Computed values

At the one-shot HSE06 on r2SCAN+rVV10 orbitals and geometries level, an unsupported (011) nanosheet comprising 8 cationic layers of orthorhombic Pca21-ZrO2 (polar axis c, in-plane lattice relaxed, with areas as cut, with 1 × (OH⁻ added on the positive face and H⁺ added on the negative face) per 38 Å² cell) (remark: this method missed its lab check; sensitive to the arrangement of H; the k-mesh can miss a band edge) shows an ionization energy (IE) from the bulk VBM at the face with positive polarization charge of 7.90 eV and an ionisation potential from the bulk valence band maximum at the negatively polarised face of 7.05 eV.
At the one-shot HSE06 on r2SCAN+rVV10 orbitals and geometries level, a substrate-free HfO2 film 6 cation layers thick, cut parallel to the (001) plane of the monoclinic P21/c crystal (+1.5% in-plane biaxial strain, unpassivated) (remark: this method missed its lab check; the k-mesh can miss a band edge) shows an ionisation energy I from bulk E_v (mean of top and bottom faces) of 8.41 eV.